We ran rev-vdW-DF2 on CH3C(O)2CHC(C)O adsorbed on Rh(100) and found that its shortest bond from adsorbate C to surface Rh is 2.07 Å, its shortest bond from adsorbate O to surface Rh is 2.04 Å, its longest C-C bond length within the adsorbate is 1.53 Å and its longest C-O bond length within the adsorbate is 1.44 Å.